Simulation summary

CdGeAs4C2 (P-6m2) by PBE => density of states within about 0.2 eV of the Fermi energy 0.373 states/eV per atom
Cu3Au-type Pt3Sn, (110) biaxial strain, ε∥ = -2.25%, ε⊥ = 0 by PBE => density of states within about 0.2 eV of the Fermi energy 0.286 states/eV per atom, mean carrier speed at the Fermi energy 3.254 10⁵ m/s
NiAs-type CrSb (P63/mmc), at 15 GPa by r2SCAN => density of states within about 0.2 eV of the Fermi energy 0.416 states/eV per atom, DOS spin polarization near EF 37.11 %, maximum site-projected spin moment 2.918 μ_B [experiment: CrSb (hexagonal, P63/mmc) at ambient pressure: ordered moment 2.7 μB (for Cr, neutron diffraction)]
rock-salt HfC (Fm-3m) by SCAN => density of states within about 0.2 eV of the Fermi energy 0.123 states/eV per atom
Cu2NiSn (Pmmn), +4.5% isotropic strain within the (001) plane by PBE => density of states within about 0.2 eV of the Fermi energy 0.475 states/eV per atom, strain energy per atom 24.83 meV per atom, average of the two in-plane principal stresses (tension taken as positive) 5.560 GPa
WMo4As4P (Cm), +1.6% isotropic strain within the (001) plane by PBEsol => density of states within about 0.2 eV of the Fermi energy 0.451 states/eV per atom, strain energy per atom 10.28 meV per atom, average of the two in-plane principal stresses (tension taken as positive) 6.536 GPa
TiNbMo4 (P2/m), under 1.5 GPa by PBEsol => density of states within about 0.2 eV of the Fermi energy 0.751 states/eV per atom
AgZn3 (P-6m2), (0001) biaxial strain, ε∥ = +3.6%, ε⊥ = 0 by r2SCAN (remark: doubtful) => density of states within about 0.2 eV of the Fermi energy 0.226 states/eV per atom, mean carrier speed at the Fermi energy 11.69 10⁵ m/s, strain energy per atom 24.27 meV per atom